Simulation summary

crystal & symmetry & system & theory & result \\
\hline
AuGaS2 & R-3m & - & r²SCAN & mean on site force constant (Au) 117 N/m; mean on site force constant (Ga) 116 N/m; mean on site force constant (S) 176 N/m \\
As4Ca3Cu3O16 & P21/c & - & r2SCAN and HSE06 & static permittivity 14.1 \\
Au4P10Sn & R3m & mobile holes (h⁺) & HSE06 + SOC & Seebeck coefficient at 600 K (doping 1e+18 per cm³) -3 μV/K; Seebeck coefficient at 600 K (doping 1e+19 per cm³) 2 μV/K; Seebeck coefficient at 600 K (doping 1e+20 per cm³) 39 μV/K; Seebeck coefficient at 600 K (doping 1e+21 per cm³) 45 μV/K \\
IrSc3Te2Zr3 & P-62m & - & PBEsol + SOC & superconducting gap 0.093 meV; London penetration depth 87 nm; coherence length 440 nm; Sommerfeld coefficient with phonon enhancement 23 mJ/(K² mol of formula units); states of both spins at Fermi level 0.74 per eV per atom; plasma energy 2.8 eV \\
CaO11P2Ta2 & C2/c & - & r²SCAN & vibrational free energy (50 K) 85 meV/atom; vibrational free energy (100 K) 84 meV/atom; vibrational free energy (200 K) 76 meV/atom; vibrational free energy (298 K) 61 meV/atom; vibrational free energy (600 K) -16 meV/atom; vibrational free energy (1000 K) -171 meV/atom \\
YCu2Ge2 & I4/mmm & Y 3d core level, reference: yttrium, in space group 194 & r²SCAN & binding energy from the Fermi level 156.47 eV; binding energy shift 0.67 eV; initial state part of the shift 0.43 eV; screening part of the shift 0.24 eV \\
NaReO4 & I41/a & at 300 K & r²SCAN & lattice thermal conductivity within one 100 nm grain (a) 0.87 W/(m K); lattice thermal conductivity within one 100 nm grain (b) 0.87 W/(m K); lattice thermal conductivity within one 100 nm grain (c) 0.79 W/(m K) \\
O12Ti3Y4 & P-1 & mobile holes (h⁺) & HSE06 + SOC & Seebeck coefficient at 300 K (doping 1e+18 per cm³) 667 μV/K; Seebeck coefficient at 300 K (doping 1e+19 per cm³) 468 μV/K; Seebeck coefficient at 300 K (doping 1e+20 per cm³) 271 μV/K; Seebeck coefficient at 300 K (doping 1e+21 per cm³) 85 μV/K \\
D022 niobium trialuminide & - & mobile holes (h⁺) & HSE06 + SOC & Seebeck coefficient at 600 K (doping 1e+18 per cm³) 8 μV/K; Seebeck coefficient at 600 K (doping 1e+19 per cm³) 8 μV/K; Seebeck coefficient at 600 K (doping 1e+20 per cm³) 11 μV/K; Seebeck coefficient at 600 K (doping 1e+21 per cm³) 43 μV/K \\
Cs4KLiFe2F12 & R-3m & - & r2SCAN+U & rms displacement along one axis at 0 K (Cs) 0.048 Å; rms displacement along one axis at 0 K (K) 0.055 Å; rms displacement along one axis at 0 K (Li) 0.093 Å; rms displacement along one axis at 0 K (Fe) 0.044 Å; rms displacement along one axis at 0 K (F) 0.074 Å \\
Ga4MgYb & P-6m2 & - & r²SCAN & plasma energy (a) 3.4 eV; plasma energy (c) 2.1 eV \\
CuO7V2Zn & C2 & temp. 300 K & r²SCAN & cubic forces at classical thermal displacements percent of harmonic 16; four phonon percent of heat carrying phonons scattering 31; tunnelling percent of conductivity 33 \\